{"formula": "Y3O4Br", "sg": "Cmcm", "xc": "HSE06 hybrid DFT", "calculated lowest direct bandgap [eV]": 5.78, "calculated Eg^SOC [eV]": 5.77}
{"formula": "Hf5Ga3", "sg": "P6_3/mcm", "case": "(10-10) face", "xc": "r2SCAN meta-GGA", "surface energy γ [J m-2]": 2.05}
{"formula": "Bi16Mg7ScO48", "sg": "Fmmm", "case": "(111) face", "xc": "r2SCAN meta-GGA", "surface energy γ [J m-2]": 1.28}
{"formula": "Na2Nb4O11", "sg": "Cc", "xc": "r2SCAN meta-GGA", "magnetic moment per atom [Bohr magnetons per atom]": 0.00}
{"formula": "24R-SiC", "case": "Fe atom occupying a Si lattice site (Fe_Si)", "xc": "r2SCAN, against HSE06's band edges", "donor ionisation energy (EC − ED) [eV]": 1.60, "acceptor charge transition level referenced to the VBM [eV]": 1.34, "deepest defect transition level, from the nearer of the VBM and CBM [eV]": 1.27, "defect emission peak energy [eV]": 1.06, "classical carrier capture barrier ΔEb [eV]": 1.01}
{"formula": "Fe3PtN", "sg": "Pm-3m", "case": "(110) face", "xc": "r2SCAN meta-GGA", "vacuum work function [eV]": 3.77}
{"formula": "EuInN", "sg": "P4/nmm", "xc": "r2SCAN meta-GGA", "mass density [g cm⁻³]": 8.09, "E_hull (compound itself excluded from the hull) [meV per atom]": -48, "cohesive energy [eV atom⁻¹]": 3.91, "D(EF) [per eV per atom]": 0.78}
{"formula": "Ga2HfO5", "sg": "Cmcm", "xc": "r2SCAN meta-GGA", "compression modulus [GPa]": 170}